Simulation summary

Cs2RbSbF6 in R3, no. 146 was studied in GGA-PBEsol, where its bulk modulus equals 22 GPa.
TaZrB4 in P6/mmm, no. 191 was studied in GGA-PBEsol, where its bulk modulus equals 284 GPa.
Within PET-OMAD-S (machine-learned potential), Ba3SSe2 in C2/c, no. 15 is found to have a bulk modulus of 40 GPa.
LaNiN in P42/mmc, no. 131 was studied in MACE-MPA-0 (machine-learned potential), where its bulk modulus equals 110 GPa.
AcScWO6 in P312, no. 149 was studied in SevenNet-0+D3(BJ) (machine-learned potential), where its bulk modulus equals 116 GPa.
LaPdGaSi in R3m, no. 160 was studied in PET-OMAD-S (machine-learned potential), where its bulk modulus equals 94 GPa.
Within PET-OMAD-S (machine-learned potential), ordered Ga0.5Al0.5P0.75Sb0.25 in P3m1, no. 156 is found to have a bulk modulus of 70 GPa.
Within GGA-PBEsol, Hf4AsN2S in P-6m2, no. 187 is found to have a bulk modulus of 197 GPa.
Within GGA-PBEsol, MgGa2Te4 in I-4 is found to have a bulk modulus of 29 GPa.
La3H2FCl6 in Cm, no. 8 was studied in rVV10, where its bulk modulus equals 31 GPa.
Within GGA-PBEsol, ordered Al0.5In0.5Zr2C in P-6m2, no. 187 is found to have a bulk modulus of 130 GPa.
ordered CdSn0.5Si0.5As2 in I-4, no. 82 was studied in PET-OMAD-S (machine-learned potential), where its bulk modulus equals 58 GPa.